Compound & Theory & Co-C distance (new bond in the first product) [Å] & Co-C Mayer bond order (new bond in the first product) & Hirshfeld charge on the Co in the first product [e] & Zn-Cl distance (new bond in the second product) [Å] & Zn-Cl Mayer bond order (new bond in the second product) & Hirshfeld charge on the Zn in the second product [e] \\
\hline
CoCl$_{2}$ + Zn(C$_{2}$H$_{5}$)$_{2}$ → Co(C$_{2}$H$_{5}$)Cl + Zn(C$_{2}$H$_{5}$)Cl (gas-phase ligand exchange) & ωB97X-D3(BJ) & 1.95 & 1.02 & 0.49 & 2.11 & 1.02 & 0.50 \\